Crystal  Symmetry  Theory  Result
Sc3Mg2Ni3  P63/mcm  r²SCAN  ħω_p 2.86 eV; RMS Fermi velocity 2.58 ×10⁵ m/s; ρ$_{0λ}$ product 17.3 ×10⁻¹⁶ Ω m²; smallest principal plasma frequency 2.74 eV; ω$_p$,max 2.92 eV; ρ$_{0λ}$ along the best axis 16.9 ×10⁻¹⁶ Ω m²
CaGePtSi$_2$  I4mm  r²SCAN  ħω_p 4.48 eV; RMS Fermi velocity 7.16 ×10⁵ m/s; ρ$_{0λ}$ product 18.7 ×10⁻¹⁶ Ω m²; smallest principal plasma frequency 4.03 eV; ω$_p$,max 4.69 eV; ρ$_{0λ}$ along the best axis 18.1 ×10⁻¹⁶ Ω m²
Ga$_3$Pt$_2$Sc$_2$Si  Cm  r²SCAN  ħω_p 3.57 eV; RMS Fermi velocity 5.61 ×10⁵ m/s; ρ$_{0λ}$ product 23.6 ×10⁻¹⁶ Ω m²; smallest principal plasma frequency 2.51 eV; ω$_p$,max 4.30 eV; ρ$_{0λ}$ along the best axis 16.8 ×10⁻¹⁶ Ω m²
Nd2ReC2  Pnma  r²SCAN  ħω_p 2.40 eV; RMS Fermi velocity 3.27 ×10⁵ m/s; ρ$_{0λ}$ product 30.5 ×10⁻¹⁶ Ω m²; smallest principal plasma frequency 1.96 eV; ω$_p$,max 2.78 eV; ρ$_{0λ}$ along the best axis 24.9 ×10⁻¹⁶ Ω m²
Cu$_5$Ni$_6$Pd  Immm  r²SCAN  ħω_p 5.23 eV; RMS Fermi velocity 3.45 ×10⁵ m/s; ρ$_{0λ}$ product 8.67 ×10⁻¹⁶ Ω m²; smallest principal plasma frequency 5.01 eV; ω$_p$,max 5.35 eV; ρ$_{0λ}$ along the best axis 8.01 ×10⁻¹⁶ Ω m²
CaYB12  P4/mmm  r²SCAN  ħω_p 3.89 eV; RMS Fermi velocity 8.78 ×10⁵ m/s; ρ$_{0λ}$ product 29.1 ×10⁻¹⁶ Ω m²; smallest principal plasma frequency 3.31 eV; ω$_p$,max 4.15 eV; ρ$_{0λ}$ along the best axis 25.6 ×10⁻¹⁶ Ω m²
La$_2$S$_5$YZn  Cmc2$_1$  r²SCAN  ħω_p 2.49 eV; RMS Fermi velocity 5.58 ×10⁵ m/s; ρ$_{0λ}$ product 45.9 ×10⁻¹⁶ Ω m²; smallest principal plasma frequency 1.04 eV; ω$_p$,max 3.27 eV; ρ$_{0λ}$ along the best axis 27.4 ×10⁻¹⁶ Ω m²
Pd$_3$Y  I4/mmm  r²SCAN  ħω_p 3.62 eV; RMS Fermi velocity 4.39 ×10⁵ m/s; ρ$_{0λ}$ product 19.6 ×10⁻¹⁶ Ω m²; smallest principal plasma frequency 3.58 eV; ω$_p$,max 3.69 eV; ρ$_{0λ}$ along the best axis 18.8 ×10⁻¹⁶ Ω m²
CoCuIrO$_6$  P-1  r2SCAN+U  ħω_p 0.67 eV; RMS Fermi velocity 0.64 ×10⁵ m/s; ρ$_{0λ}$ product 77.1 ×10⁻¹⁶ Ω m²; smallest principal plasma frequency 0.48 eV; ω$_p$,max 0.89 eV; ρ$_{0λ}$ along the best axis 49.6 ×10⁻¹⁶ Ω m²
SrLaCu2  R3m  r2SCAN+rVV10  ħω_p 2.65 eV; RMS Fermi velocity 3.01 ×10⁵ m/s; ρ$_{0λ}$ product 22.5 ×10⁻¹⁶ Ω m²; smallest principal plasma frequency 1.82 eV; ω$_p$,max 2.99 eV; ρ$_{0λ}$ along the best axis 18.6 ×10⁻¹⁶ Ω m²
InMoTi$_2$  P4/mmm  r²SCAN  ħω_p 3.73 eV; RMS Fermi velocity 3.75 ×10⁵ m/s; ρ$_{0λ}$ product 14.6 ×10⁻¹⁶ Ω m²; smallest principal plasma frequency 3.49 eV; ω$_p$,max 3.85 eV; ρ$_{0λ}$ along the best axis 14.3 ×10⁻¹⁶ Ω m²
CuHfSe$_5$Sr$_2$  Cmc2$_1$  r2SCAN+rVV10  ħω_p 1.70 eV; RMS Fermi velocity 2.66 ×10⁵ m/s; ρ$_{0λ}$ product 47.5 ×10⁻¹⁶ Ω m²; smallest principal plasma frequency 0.64 eV; ω$_p$,max 2.39 eV; ρ$_{0λ}$ along the best axis 25.9 ×10⁻¹⁶ Ω m²
La2YAl3  Cmmm  r²SCAN  ħω_p 3.13 eV; RMS Fermi velocity 5.41 ×10⁵ m/s; ρ$_{0λ}$ product 29.5 ×10⁻¹⁶ Ω m²; smallest principal plasma frequency 2.88 eV; ω$_p$,max 3.30 eV; ρ$_{0λ}$ along the best axis 26.7 ×10⁻¹⁶ Ω m²
Ga$_9$Mg$_2$Y  P4/mmm  r²SCAN  ħω_p 7.10 eV; RMS Fermi velocity 9.82 ×10⁵ m/s; ρ$_{0λ}$ product 10.1 ×10⁻¹⁶ Ω m²; smallest principal plasma frequency 6.55 eV; ω$_p$,max 7.36 eV; ρ$_{0λ}$ along the best axis 9.61 ×10⁻¹⁶ Ω m²
In$_5$Rh$_6$Zr  Cmmm  r²SCAN  ħω_p 3.66 eV; RMS Fermi velocity 5.39 ×10⁵ m/s; ρ$_{0λ}$ product 20.6 ×10⁻¹⁶ Ω m²; smallest principal plasma frequency 2.89 eV; ω$_p$,max 4.75 eV; ρ$_{0λ}$ along the best axis 11.9 ×10⁻¹⁶ Ω m²
Ni$_2$Se$_8$Ta$_{11}$  Pnnm  r²SCAN  ħω_p 1.88 eV; RMS Fermi velocity 2.05 ×10⁵ m/s; ρ$_{0λ}$ product 33.1 ×10⁻¹⁶ Ω m²; smallest principal plasma frequency 0.97 eV; ω$_p$,max 2.94 eV; ρ$_{0λ}$ along the best axis 14.7 ×10⁻¹⁶ Ω m²
Ge$_3$Ru$_2$Sc$_3$  Cmcm  r²SCAN  ħω_p 2.18 eV; RMS Fermi velocity 2.94 ×10⁵ m/s; ρ$_{0λ}$ product 32.2 ×10⁻¹⁶ Ω m²; smallest principal plasma frequency 1.53 eV; ω$_p$,max 2.85 eV; ρ$_{0λ}$ along the best axis 20.0 ×10⁻¹⁶ Ω m²
Co$_2$CsS$_2$  I4/mmm  r²SCAN  ħω_p 1.92 eV; RMS Fermi velocity 2.58 ×10⁵ m/s; ρ$_{0λ}$ product 38.0 ×10⁻¹⁶ Ω m²; smallest principal plasma frequency 0.26 eV; ω$_p$,max 2.35 eV; ρ$_{0λ}$ along the best axis 25.7 ×10⁻¹⁶ Ω m²
AlNiPtZn  P4mm  r²SCAN  ħω_p 6.00 eV; RMS Fermi velocity 6.72 ×10⁵ m/s; ρ$_{0λ}$ product 10.5 ×10⁻¹⁶ Ω m²; smallest principal plasma frequency 5.30 eV; ω$_p$,max 7.19 eV; ρ$_{0λ}$ along the best axis 8.47 ×10⁻¹⁶ Ω m²
TeTi  P-6m2  r²SCAN  ħω_p 1.09 eV; RMS Fermi velocity 1.97 ×10⁵ m/s; ρ$_{0λ}$ product 94.7 ×10⁻¹⁶ Ω m²; smallest principal plasma frequency 1.03 eV; ω$_p$,max 1.21 eV; ρ$_{0λ}$ along the best axis 80.9 ×10⁻¹⁶ Ω m²
La$_4$SiSn  P2$_1$/m  r²SCAN  ħω_p 1.96 eV; RMS Fermi velocity 2.25 ×10⁵ m/s; ρ$_{0λ}$ product 31.8 ×10⁻¹⁶ Ω m²; smallest principal plasma frequency 1.90 eV; ω$_p$,max 2.03 eV; ρ$_{0λ}$ along the best axis 29.4 ×10⁻¹⁶ Ω m²
BCuNi$_2$  C2/m  r²SCAN  ħω_p 4.68 eV; RMS Fermi velocity 4.49 ×10⁵ m/s; ρ$_{0λ}$ product 10.5 ×10⁻¹⁶ Ω m²; smallest principal plasma frequency 3.77 eV; ω$_p$,max 5.24 eV; ρ$_{0λ}$ along the best axis 8.07 ×10⁻¹⁶ Ω m²
MgFeRh2C  P4/mmm  r²SCAN  ħω_p 2.45 eV; RMS Fermi velocity 1.78 ×10⁵ m/s; ρ$_{0λ}$ product 17.5 ×10⁻¹⁶ Ω m²; smallest principal plasma frequency 2.10 eV; ω$_p$,max 3.02 eV; ρ$_{0λ}$ along the best axis 11.1 ×10⁻¹⁶ Ω m²
Y2PdTe  Cmcm  r2SCAN+rVV10  ħω_p 2.73 eV; RMS Fermi velocity 3.14 ×10⁵ m/s; ρ$_{0λ}$ product 22.4 ×10⁻¹⁶ Ω m²; smallest principal plasma frequency 1.63 eV; ω$_p$,max 3.50 eV; ρ$_{0λ}$ along the best axis 14.1 ×10⁻¹⁶ Ω m²
Hf$_2$Ni$_9$Ta  P4/mmm  r²SCAN  ħω_p 2.10 eV; RMS Fermi velocity 1.53 ×10⁵ m/s; ρ$_{0λ}$ product 21.4 ×10⁻¹⁶ Ω m²; smallest principal plasma frequency 1.77 eV; ω$_p$,max 2.25 eV; ρ$_{0λ}$ along the best axis 18.8 ×10⁻¹⁶ Ω m²
Cr$_3$Sn$_2$V$_3$  R32  r²SCAN  ħω_p 2.03 eV; RMS Fermi velocity 2.77 ×10⁵ m/s; ρ$_{0λ}$ product 34.8 ×10⁻¹⁶ Ω m²; smallest principal plasma frequency 2.00 eV; ω$_p$,max 2.08 eV; ρ$_{0λ}$ along the best axis 33.3 ×10⁻¹⁶ Ω m²
Ca$_6$Mg$_5$Zn  Cmmm  r²SCAN  ħω_p 5.02 eV; RMS Fermi velocity 6.25 ×10⁵ m/s; ρ$_{0λ}$ product 13.1 ×10⁻¹⁶ Ω m²; smallest principal plasma frequency 4.91 eV; ω$_p$,max 5.22 eV; ρ$_{0λ}$ along the best axis 12.2 ×10⁻¹⁶ Ω m²
AlY$_6$Zn  I4/mmm  r²SCAN  ħω_p 1.83 eV; RMS Fermi velocity 2.27 ×10⁵ m/s; ρ$_{0λ}$ product 36.2 ×10⁻¹⁶ Ω m²; smallest principal plasma frequency 1.12 eV; ω$_p$,max 2.10 eV; ρ$_{0λ}$ along the best axis 28.0 ×10⁻¹⁶ Ω m²
Y3ScAl8  R3m  r²SCAN  ħω_p 3.61 eV; RMS Fermi velocity 4.15 ×10⁵ m/s; ρ$_{0λ}$ product 17.4 ×10⁻¹⁶ Ω m²; smallest principal plasma frequency 3.54 eV; ω$_p$,max 3.64 eV; ρ$_{0λ}$ along the best axis 17.0 ×10⁻¹⁶ Ω m²
Fe$_2$PdPt  Cmmm  r²SCAN  ħω_p 6.31 eV; RMS Fermi velocity 6.00 ×10⁵ m/s; ρ$_{0λ}$ product 9.00 ×10⁻¹⁶ Ω m²; smallest principal plasma frequency 5.94 eV; ω$_p$,max 6.68 eV; ρ$_{0λ}$ along the best axis 7.44 ×10⁻¹⁶ Ω m²
AlCoFeMn  F-43m  r²SCAN  ħω_p 3.31 eV; RMS Fermi velocity 2.91 ×10⁵ m/s; ρ$_{0λ}$ product 14.2 ×10⁻¹⁶ Ω m²; charge-current spin polarization P$_j$ 97 %
LaPtZr  P4/nmm  r²SCAN  ħω_p 4.15 eV; RMS Fermi velocity 4.68 ×10⁵ m/s; ρ$_{0λ}$ product 13.8 ×10⁻¹⁶ Ω m²; smallest principal plasma frequency 4.06 eV; ω$_p$,max 4.33 eV; ρ$_{0λ}$ along the best axis 12.8 ×10⁻¹⁶ Ω m²